Computed values

SrCo<sub>4</sub>Te<sub>4</sub>O<sub>12</sub>Cl<sub>2</sub> in #15 by r²SCAN+U+rVV10 → shear modulus 21 GPa, Young's modulus 54 GPa